First-principles data

ligand redistribution MoCl4(g) + SiH2I2(g) → MoCl3I(g) + SiH2ClI(g) by ωB97X-D3(BJ) => transition-state entropy relative to the separated reactants at 298 K and 1 bar for the triplet pathway -175.0 J/(mol K), zero-point component of ΔH‡ for the S = 1 pathway vs. separated reactants 3.5 kJ/mol
ligand redistribution MoF6(g) + Al(CH3)3(g) → Mo(CH3)F5(g) + Al(CH3)2F(g) by ωB97X-D3(BJ) => entropy of activation at 298 K with respect to the free reactants (singlet channel, 1 bar standard state) -164.2 J/(mol K), zero-point energy correction to the activation enthalpy from separated reactants (singlet pathway) 6.6 kJ/mol
ligand redistribution MoO2F2(g) + Zn(C2H5)2(g) → MoO2(C2H5)F(g) + Zn(C2H5)F(g) by ωB97X-D3(BJ) => entropy of activation at 298 K with respect to the free reactants (singlet channel, 1 bar standard state) -177.4 J/(mol K), zero-point energy correction to the activation enthalpy from separated reactants (singlet pathway) 2.9 kJ/mol
gas-phase oxidative addition WCp2 + H2 → WH2Cp2 by ωB97X-D3(BJ) (remark: spin-contaminated) => entropy of activation at 298 K with respect to the free reactants (singlet channel, 1 bar standard state) -111.7 J/(mol K), zero-point energy correction to the activation enthalpy from separated reactants (singlet pathway) 4.2 kJ/mol
gas-phase reaction Al(CH3CH(CH3)O)(CH3)2 + SiH(OSiH3)3 → Al(Si(OSiH3)3)(CH3CH(CH3)O)(CH3) + CH4, second reactant: a molecular model of a hydride; surface modeled: silica by ωB97X-D3(BJ) (remark: another of the model's groups binds in the highest saddle, which may lie too low) => entropy of activation at 298 K with respect to the free reactants (singlet channel, 1 bar standard state) -221.5 J/(mol K), zero-point energy correction to the activation enthalpy from separated reactants (singlet pathway) -1.0 kJ/mol
gas-phase oxidative addition of H2 to CuI to form CuH2I by ωB97X-D3(BJ) => transition-state entropy relative to the separated reactants at 298 K and 1 bar for the triplet pathway -81.1 J/(mol K), zero-point component of ΔH‡ for the S = 1 pathway vs. separated reactants -7.2 kJ/mol
reaction of SiHCl3 with HI to form SiCl3I and H2 in the gas phase by ωB97X-D3(BJ) => entropy of activation at 298 K with respect to the free reactants (singlet channel, 1 bar standard state) -137.7 J/(mol K), zero-point energy correction to the activation enthalpy from separated reactants (singlet pathway) 0.4 kJ/mol
gas-phase protolysis Ru(EtCp)(dmpd) + HCl → Ru(dmpd)Cl + EtCpH, EtCpH: 1-ethylcyclopentadiene, dmpd: 2,4-dimethylpentadienyl by ωB97X-D3(BJ) => entropy of activation at 298 K with respect to the free reactants (singlet channel, 1 bar standard state) -151.2 J/(mol K), zero-point energy correction to the activation enthalpy from separated reactants (singlet pathway) 9.9 kJ/mol
gas-phase protolysis WH2Cp2 + CH3OH → WH(CH3O)Cp2 + H2 by ωB97X-D3(BJ) => entropy of activation at 298 K with respect to the free reactants (singlet channel, 1 bar standard state) -155.6 J/(mol K), zero-point energy correction to the activation enthalpy from separated reactants (singlet pathway) -12.6 kJ/mol
the gas-phase oxidative addition CoCp(CO) + CH3CH2I → Co(C2H5)CpI(CO) by ωB97X-D3(BJ) => transition-state entropy relative to the separated reactants at 298 K and 1 bar for the triplet pathway -167.8 J/(mol K), zero-point component of ΔH‡ for the S = 1 pathway vs. separated reactants -5.4 kJ/mol
vapor-phase conversion of NbCl5 to Nb(CH3CH(CH3)O)Cl4 by protonolysis with CH3CH(CH3)OH (byproduct HCl) by ωB97X-D3(BJ) => entropy of activation at 298 K with respect to the free reactants (singlet channel, 1 bar standard state) -177.6 J/(mol K), zero-point energy correction to the activation enthalpy from separated reactants (singlet pathway) -9.6 kJ/mol
gas-phase protolysis MoCp(CO)2(NO) + HI → MoI(CO)2(NO) + CpH by ωB97X-D3(BJ) => entropy of activation at 298 K with respect to the free reactants (singlet channel, 1 bar standard state) -160.4 J/(mol K), zero-point energy correction to the activation enthalpy from separated reactants (singlet pathway) -0.7 kJ/mol
gas-phase reaction Mo(CO)5 + Si(OH)(OSiH3)3 → MoH(OSi(OSiH3)3)(CO)5, second reactant: a molecular model of a lone silanol; surface modeled: silica by ωB97X-D3(BJ) => entropy of activation at 298 K with respect to the free reactants (singlet channel, 1 bar standard state) -196.9 J/(mol K), zero-point energy correction to the activation enthalpy from separated reactants (singlet pathway) -9.5 kJ/mol
gas-phase ligand exchange Mo(CH2CHCH2)Cp(CO)2 + SiH2Cl2 → MoCpCl(CO)2 + SiH2ClCH2CHCH2 by ωB97X-D3(BJ) => entropy of activation at 298 K with respect to the free reactants (singlet channel, 1 bar standard state) -183.4 J/(mol K), zero-point energy correction to the activation enthalpy from separated reactants (singlet pathway) 3.2 kJ/mol
reaction of SiH2Cl2 with CH3OH to form SiHCl2OCH3 and H2 in the gas phase by ωB97X-D3(BJ) => entropy of activation at 298 K with respect to the free reactants (singlet channel, 1 bar standard state) -159.0 J/(mol K), zero-point energy correction to the activation enthalpy from separated reactants (singlet pathway) -5.0 kJ/mol
ligand redistribution VOCl3(g) + Si2H6(g) → VH(O)Cl2(g) + SiH3SiH2Cl(g) by ωB97X-D3(BJ) => entropy of activation at 298 K with respect to the free reactants (singlet channel, 1 bar standard state) -160.8 J/(mol K), zero-point energy correction to the activation enthalpy from separated reactants (singlet pathway) 5.2 kJ/mol